Calculated properties

Task: estimate the DFT (r2SCAN) result for Ag$_{2}$MnSiSe$_{4}$ (#31).
Answer: E$_{form}$ -0.49 eV atom⁻¹

Task: estimate the DFT (r2SCAN) result for pyrite-type ruthenium disulfide (#205).
Answer: E$_{form}$ -0.71 eV atom⁻¹
Measurements on it find a formation enthalpy of -201 kJ/mol.